the aqueous oxidation of the Ge-Ge bond of GeH2(GeH3)-GeH3 (a cluster model of germanium) by H2O2 with NH3, 3 further explicit waters, etchant at 1 mol/L, its parts already together, one-step oxidation by ωB97M-V/SMD//B3LYP-D4 (remark: this method missed its lab check; probably too high, as this functional overestimates saddles with a long O-O bond) => electronic energy of the transition state relative to the separated reactants (2 Ge-O bonds form, Ge-Ge breaks and O-O breaks) 88.6 kJ/mol
aqueous oxidation of the Si-H bond of Si(SiH3)3-H (a cluster model of silicon) by H2O2 with HF, 3 further explicit waters, etchant at 1 mol/L, its parts already together, one-step oxidation by ωB97M-V/SMD//B3LYP-D4 (remark: this method missed its lab check; probably too high, as this functional overestimates saddles with a long O-O bond) => electronic energy of the transition state relative to the separated reactants (Si-O forms, H-O forms, Si-H breaks, O-O breaks and 4 H transfers) 124.3 kJ/mol
the aqueous cleavage of the Ge-Te bond of GeH2(OH)-TeGeH3 (a cluster model of GeTe) by HBr, 3 further explicit waters, etchant at 1 mol/L, its parts already together, direct path with no adduct by ωB97M-V/SMD//B3LYP-D4 (remark: this method missed its lab check; the vibrations don't confirm a saddle) => electronic energy of the transition state relative to the separated reactants (Ge-Br forms and Ge-Te breaks) 3.3 kJ/mol
wet-chemical oxidation of the Ge–Ge bond in the germanium model Ge(GeH$_{3}$)$_{2}$(OH)-GeH$_{3}$ with aqueous H$_{2}$O$_{2}$ as the oxidant, 3 further explicit waters, etchant at 1 mol/L, one-step oxidation by ωB97M-V/SMD//B3LYP-D4 (remark: this method missed its lab check; probably too high, as this functional overestimates saddles with a long O-O bond) => electronic energy of the transition state relative to the separated reactants (2 Ge-O bonds form, Ge-Ge breaks, O-O breaks and 2 H transfers) 104.6 kJ/mol
oxidation of the Si-H bond in the SiGe cluster model SiH(GeH$_{3}$)$_{2}$-H by aqueous peracetic acid, 3 further explicit waters, etchant at 1 mol/L, one-step oxidation by ωB97M-V/SMD//B3LYP-D4 (remark: this method missed its lab check; probably too high, as this functional overestimates saddles with a long O-O bond) => electronic energy of the transition state relative to the separated reactants (Si-O forms, H-O forms, Si-H breaks, O-O breaks and 2 H transfers) 98.3 kJ/mol